First-principles data

H interstitial defect in the vicinity of the monoclinic HfO2(001)/a-SiO2 interface, z = 1.5 Å into a-SiO2 (z = 0 at interface 1), nearest bonded atoms 1 O at q = +1 and 1 Si at q = -1
functional: DFT-HSE06
remark: one site in one model; a metastable level; the H stays a proton, with its electrons on the stack's own atoms; this method missed its lab check; includes rebonding
vertical level above valence band of monoclinic HfO2 (charge 0 to +1): 4.02 eV
relaxation energy after the vertical transition (charge 0 to +1): 1.25 eV
mass-weighted displacement ΔQ between the charge states (+1/0): 8.9 amu^½ Å